Calculated properties

1. RhPd, (0001) film, about 9 Å thick ({0001} on the underlying hexagonal axes), with Li for the outermost Pd: rVV10 density of electronic states g(E) within roughly 0.2 eV on either side of the Fermi level 1.085 states/eV per atom